Computed values

When the reaction Pt(CH3)2(cod)(g) + SiCl4(g) → PtSi(s) + 2 CH2CHCCH(g) + 2 CH3(g) + 4 HCl(g) (cod: 1,5-cyclooctadiene) is calculated with RPBE//rev-vdW-DF2 (remark: this method missed its lab check, putting depositions too far uphill), the electronic reaction energy ΔEr is 9.19 eV, the Gibbs reaction energy at 200 °C, all gases at 1 bar each is 3.48 eV, the Gibbs reaction energy at 300 °C, all gases at 1 bar each is 2.46 eV and the Gibbs reaction energy at 400 °C, all gases at 1 bar each is 1.44 eV.
We ran HISS on Cr_In in bixbyite indium sesquioxide (6-fold O-coordinated In site, mean distance 2.19 Å, total magnetic moment 1 μB for q = +2 and 2 μB for q = +1) (remark: the carrier changes its orbital on the way; such barriers missed their lab check, and real ones can be far lower) and found that its classical electron capture barrier at charge +2 from the configuration coordinate diagram is 0.36 eV and its Marcus barrier height for electron trapping at the defect with charge +2 is 0.49 eV.
We ran r²SCAN on an In atom (bonded to 7 O; to 6 O without the defect; 3.98 Å from the defect) at an O vacancy (charge 0; the missing O was bonded to 2 In and 1 Ga; nearest metals In at 1.5 Å, In at 1.8 Å, Ga at 1.9 Å, Ga at 3.5 Å and In at 3.6 Å) in indium gallium oxide (amorphous, 2 In per 1 Ga) (remark: not checked against measurements; a learned potential made the glass; with the core hole its sign may differ) and found that its initial-state In 1s core-level shift (CLS) from the mean In binding energy in the defect-free film is 0.10 eV and its initial-state chemical shift of the In 1s XPS binding energy from the same atom's defect-free value is 0.08 eV.
We ran ωB97M-V//ωB97X-D3(BJ) on gaseous Al(NMe2)3 (name: tris(dimethylamido)aluminium) (remark: not checked against measurements) and found that its AIE is 7.54 eV.
We ran RPBE//rev-vdW-DF2 on CH2NH2* ⟶ CHNH2* + H* at the Si-terminated (011) facet of IrSi (lattice constants b < a < c) (remark: not checked against measurements) and found that its energy change of the surface reaction, each species adsorbed on its own is 0.34 eV.
We ran RPBE//r2SCAN+rVV10 on the etch step *WI3 + *I → WI4(g) (the W is an adatom, and takes I from the terrace) on W(110) at a terrace loading of 3.5 I/nm² (lateral cell area of 1.13 nm²) (remark: not checked against measurements; other bonds change too) and found that its barrier height is 0.24 eV and its activation energy of the reverse reaction, measured from the adsorbed products is 0.03 eV.
When orthorhombic Pca2_1 Hf0.5Zr0.5O2 with Gd and Ti on 12.5% and 6.25% of the cation sites and compensating V_O on 3.12% of the O sites (σ = 0, Hf13Zr13Gd4Ti2O62 SQS (one configuration), lowest path found for P reversal of 32 f.u., no constraint on the path) is calculated with DFT-LDA (remark: not checked against measurements; the polar phase is strongly distorted), the ferroelectric switching barrier is 64.8 meV per formula unit.
We ran optB88-vdW//rev-vdW-DF2 on Mo((CH3)3CN)* → Mo* + (CH3)3CN* on Mo(321) (remark: this method puts whole depositions too far uphill) and found that its energy change of the surface reaction, each species adsorbed on its own is 0.09 eV.
We ran optB88-vdW//rev-vdW-DF2 on the (110) surface of CuAl (space group C2/m) (outer planes as cut: Al/Cu/Al/Cu at depths of 0.0/0.5/0.8/1.0 Å, axes: 12.1 × 4.1 × 6.9 Å) (remark: not checked against measurements) and found that its surface energy (at mid-range chemical potentials) is 1.5 J m⁻².
We ran dielectric-dependent range-separated hybrid r2SCAN on a vacancy on an inner site of N in free-standing monolayer WSi2N4 (remark: a charge is only barely stable; such values missed their lab check) and found that its double acceptor level (-/2-) above Ev is 3.25 eV, its double acceptor level (-/2-) below Ec is 0.01 eV and its position of the -1/-2 defect transition level relative to E_vac is -2.54 eV.
When the N dopant at the O site of amorphous Ga-Zn-O with cation ratio Ga:Zn = 1:1 (on a threefold O site with Ga (1.80, 1.83 Å) and Zn (1.95 Å) neighbors in the defect-free host, Fermi energy at the conduction band edge, with respect to ½N2 and ½O2) is calculated with r²SCAN (remark: a learned potential made the glass; not checked against measurements, and a related check on crystals missed; a single hole may be bound too weakly; one site in one model), the charged-state formation energy (q = 0) is 4.48 eV.
We ran r2SCAN with a full core hole on an O atom (neighbours Ga at 1.88 Å (which has 4 O), In at 2.05 Å (5 O), Zn at 2.18 Å (5 O), In at 2.22 Å (6 O)) in a-InGaZnO (In:Ga:Zn = 10:1:1) (quenched sample no. 4, free of defects, convolved with a 1 eV broadening function, energies calibrated on the observed peak of ZnO) (remark: not checked against measurements; a learned potential made the glass) and found that its O K-edge XAS cross section at the maximum of the sole peak is 1.01 Mb.